Formula	Space group	Method	Remark	Total magnetic moment per atom [μB/atom]
O<sub>4</sub>RhSb	No. 109	r²SCAN	-	0.0
CoLa<sub>7</sub>N<sub>2</sub>	No. 164	r²SCAN	the magnetic order is undecided	0.0